{"compound": "LaSn", "space_group": "Cmcm", "system": "r2SCAN structure, axes c < a < b", "method": "LAK + Boltzmann transport with a constant relaxation time", "remark": "the same calculation in r2SCAN missed its lab check on Hall coefficients for a constant mean free path; so anisotropic that a polycrystal's value can lie far from the mean", "normal Hall coefficient at 295 K (low field along a, negative for n-type conduction) [×10⁻¹⁰ m³/C]": 1.51, "normal Hall coefficient at 295 K (low field along b, negative for n-type conduction) [×10⁻¹⁰ m³/C]": 12.8, "ordinary Hall resistivity per unit field ρH/B at 295 K for weak B along c (negative for electron-like conduction) [×10⁻¹⁰ m³/C]": 5.72, "low-field ordinary Hall constant at 295 K, averaged over field directions (positive if hole-like) [×10⁻¹⁰ m³/C]": 6.68}
{"compound": "Lu3Ge4", "space_group": "Cmcm", "system": "r2SCAN structure, axes a < b < c", "method": "HSE06 + Boltzmann transport with a constant mean free path", "remark": "the same calculation in r2SCAN missed its lab check", "normal Hall coefficient at 295 K (low field along a, negative for n-type conduction) [×10⁻¹⁰ m³/C]": 1.79, "normal Hall coefficient at 295 K (low field along b, negative for n-type conduction) [×10⁻¹⁰ m³/C]": 10.5, "ordinary Hall resistivity per unit field ρH/B at 295 K for weak B along c (negative for electron-like conduction) [×10⁻¹⁰ m³/C]": 6.11, "low-field ordinary Hall constant at 295 K, averaged over field directions (positive if hole-like) [×10⁻¹⁰ m³/C]": 6.13}
{"compound": "Zr5Pd9P7", "space_group": "Amm2", "system": "r2SCAN structure, axes a < c < b", "method": "HSE06 + Boltzmann transport with a constant relaxation time", "remark": "the same calculation in r2SCAN missed its lab check on Hall coefficients for a constant mean free path; a component's sign depends on the scattering that is assumed", "normal Hall coefficient at 295 K (low field along a, negative for n-type conduction) [×10⁻¹⁰ m³/C]": -10.2, "normal Hall coefficient at 295 K (low field along b, negative for n-type conduction) [×10⁻¹⁰ m³/C]": -1.85, "ordinary Hall resistivity per unit field ρH/B at 295 K for weak B along c (negative for electron-like conduction) [×10⁻¹⁰ m³/C]": 38.1, "low-field ordinary Hall constant at 295 K, averaged over field directions (positive if hole-like) [×10⁻¹⁰ m³/C]": 8.66}
{"compound": "CsCl-type ScCd", "method": "RPBE + Boltzmann transport with electron-phonon scattering", "remark": "the same calculation in r2SCAN missed its lab check on Hall coefficients for a constant mean free path; may not be converged", "low-field ordinary Hall constant at 295 K (positive if hole-like) [×10⁻¹⁰ m³/C]": 0.063, "295 K carrier Hall mobility (phonon scattering only) [cm2/V·s]": 0.33}
{"compound": "Pd2PbBi", "space_group": "Cm", "system": "r2SCAN structure, axes c < a < b", "method": "LAK + Boltzmann transport with a constant mean free path", "remark": "the same calculation in r2SCAN missed its lab check; the mean Hall coefficient's sign depends on the scattering that is assumed", "low-field ordinary Hall constant at 295 K, averaged over field directions (positive if hole-like) [×10⁻¹⁰ m³/C]": -0.746}
{"compound": "LuRu", "space_group": "Pm-3m", "system": "r2SCAN structure", "method": "r2SCAN + SOC + Boltzmann transport with a constant mean free path", "remark": "the same calculation in r2SCAN missed its lab check", "low-field ordinary Hall constant at 295 K (positive if hole-like) [×10⁻¹⁰ m³/C]": 1.06}
{"compound": "D024 ZrPt3", "system": "r2SCAN structure", "method": "LAK + Boltzmann transport with a constant mean free path", "remark": "the same calculation in r2SCAN missed its lab check; a component's sign depends on the scattering that is assumed; so anisotropic that a polycrystal's value can lie far from the mean", "normal Hall coefficient at 295 K (low field along a, negative for n-type conduction) [×10⁻¹⁰ m³/C]": -10.2, "ordinary Hall resistivity per unit field ρH/B at 295 K for weak B along c (negative for electron-like conduction) [×10⁻¹⁰ m³/C]": 34.1, "low-field ordinary Hall constant at 295 K, averaged over field directions (positive if hole-like) [×10⁻¹⁰ m³/C]": 4.55}
{"compound": "Sc4Ru7Ge6", "space_group": "Im-3m", "system": "r2SCAN structure", "method": "LAK + Boltzmann transport with a constant mean free path", "remark": "the same calculation in r2SCAN missed its lab check; the mean Hall coefficient's sign depends on the scattering that is assumed", "low-field ordinary Hall constant at 295 K (positive if hole-like) [×10⁻¹⁰ m³/C]": 1.29}
{"compound": "Mg2Ga", "space_group": "P-62c", "system": "r2SCAN structure", "method": "r2SCAN + SOC + Boltzmann transport with a constant relaxation time", "remark": "the same calculation in r2SCAN missed its lab check on Hall coefficients for a constant mean free path", "normal Hall coefficient at 295 K (low field along a, negative for n-type conduction) [×10⁻¹⁰ m³/C]": 1.55, "ordinary Hall resistivity per unit field ρH/B at 295 K for weak B along c (negative for electron-like conduction) [×10⁻¹⁰ m³/C]": 4.10, "low-field ordinary Hall constant at 295 K, averaged over field directions (positive if hole-like) [×10⁻¹⁰ m³/C]": 2.40}
{"compound": "antiperovskite La3AlN", "system": "r2SCAN structure", "method": "LAK + Boltzmann transport with a constant mean free path", "remark": "the same calculation in r2SCAN missed its lab check; without dispersion, so weakly bound layers or chains may lie too far apart", "low-field ordinary Hall constant at 295 K (positive if hole-like) [×10⁻¹⁰ m³/C]": -4.72}
{"compound": "L12 TiIr3", "space_group": "Pm-3m", "system": "r2SCAN structure", "method": "PBEsol + Boltzmann transport with a constant relaxation time", "remark": "the same calculation in r2SCAN missed its lab check on Hall coefficients for a constant mean free path", "low-field ordinary Hall constant at 295 K (positive if hole-like) [×10⁻¹⁰ m³/C]": 1.94}
{"compound": "LaRhAs", "space_group": "I4_1md", "system": "r2SCAN structure", "method": "r2SCAN + SOC + Boltzmann transport with a constant relaxation time", "remark": "the same calculation in r2SCAN missed its lab check on Hall coefficients for a constant mean free path; a component's sign depends on the scattering that is assumed", "normal Hall coefficient at 295 K (low field along a, negative for n-type conduction) [×10⁻¹⁰ m³/C]": 3.62, "ordinary Hall resistivity per unit field ρH/B at 295 K for weak B along c (negative for electron-like conduction) [×10⁻¹⁰ m³/C]": -0.812, "low-field ordinary Hall constant at 295 K, averaged over field directions (positive if hole-like) [×10⁻¹⁰ m³/C]": 2.14}